Simulation summary

- gallium(III) antimonide (space group P4/mmm), on the lattice of AlSb: DFT (r2SCAN) calculated band gap 0.00 eV; vs experiment: unstrained GaSb (F-43m): band gap = 0.67 eV (298 K)
- Pb3C2Ge (space group P3m1), at 2 GPa: DFT (r2SCAN) calculated band gap 0.00 eV
- Au1 Ni5 Sn2 (space group Amm2), -4.5% uniaxial strain along [010]: DFT (PBEsol) calculated band gap 0.00 eV
- Ba1 O6 Pb1 Zr2 (space group Amm2): HSE06@PBE calculated band gap 5.11 eV